{"formula": "HfO2/SiO2/Si(110)", "case": "Si dangling bond (backed by three Si, a centre of the Pb family) with added H near the interface, 0.6 Å from the bottom SiO2/Si(110) interface (interface 4), on the Si side", "xc": "r2SCAN", "remark": "one site in one model; a lower structure may be missing; the same calculation in HSE06 missed its lab check", "binding energy referenced to interstitial hydrogen 6.5 Å inside the silicon (positive when bound, Fermi level at the silicon valence band edge) [eV]": 2.14, "binding energy Eb vs. H_i located 6.5 Å into the Si (EF at mid-gap of Si, positive = bound) [eV]": 2.52, "BE vs. interstitial H at depth 6.5 Å in Si (EF at Si CB edge, positive = bound) [eV]": 2.40}